At the HSE06 level, Sn3C3Si2 (space group P3m1) (remark: without LO-TO splitting) shows a maximum zone-center phonon frequency (no LO-TO splitting) of 655 cm-1.